DFT (r2SCAN) predicts that a Ga atom (bonded to 4 O; 3.69 Å from the defect) at an O vacancy holding one H (charge +1; as H on metal; the missing O was bonded to 2 Ga and 2 Zn; nearest metals Ga at 1.7 Å, Zn at 2.5 Å, Zn at 2.7 Å, Zn at 3.4 Å and Ga at 3.6 Å) in amorphous Ga-Zn oxide (Ga:Zn = 1:2) (remark: such values missed their lab check; a learned potential made the glass; includes a lasting rearrangement of the glass) has a ⁷¹Ga quadrupole coupling C_Q (eQV_zz/h) of 28.9 MHz and an asymmetry parameter η of the electric field gradient tensor of 0.75.
r2SCAN+rVV10 gives the reaction Hf(OtBu)4 → C16H35HfO4* + H* (by C-H scission; Hf(OtBu)4 = tetrakis(tert-butoxo)hafnium) at a full inhibitor layer of butanethiol (bound by BuSH → C4H9S* + ½ H2; 5.7 per nm²), less one molecule per cell, on bare Ru(0001) (1.57 nm² cell) a Bader charge on the reacting Ru atom in the transition state of 0.09 e, a Bader charge on the reacting C atom in the transition state of -0.16 e and a Bader charge on the reacting H atom in the transition state of -0.06 e.
DFT (r2SCAN) predicts that the Σ3 (771)/(113)[1-10] asymmetric tilt grain boundary in diamond-cubic Ge (remark: a lower structure may exist) has a radius of the largest interstitial hole, to the nearest nucleus of 3.07 Å.
HISS predicts that F_i in amorphous InGaZnO₄ with a low mass density of 5.24 g/cm³ (at a site where it rests at charge -1 as a fluoride ion, with F bonded to Ga at 2.11 Å, In at 2.17 Å, In at 2.25 Å, Fermi level at the conduction band minimum, against ½F2) (remark: a learned potential made the glass; not checked against measurements; one site in one model) has a ΔEf (charge -1) of -3.36 eV.